Calculated properties

When Co₃Nb₂Pd in C2 is calculated with PBEsol, the average distance d_avg from Pd to the 12 nearest atoms is 2.665 Å and the average distance d_avg from Co to the 12 nearest atoms is 2.654 Å. When Cu₅Ir₄Pd in P2/m is calculated with r2SCAN, the average distance d_avg from Pd to the 12 nearest atoms is 2.635 Å and the average distance d_avg from Cu to the 12 nearest atoms is 2.638 Å. When AuPd₃Pt₈ in C2/m is calculated with PBEsol, the average distance d_avg from Pd to the 12 nearest atoms is 2.771 Å and the average distance d_avg from Au to the 12 nearest atoms is 2.779 Å. We ran r2SCAN on Ni₂Pd₂W in Cm and found that its average distance d_avg from Pd to the 12 nearest atoms is 2.664 Å and its average distance d_avg from Ni to the 12 nearest atoms is 2.646 Å.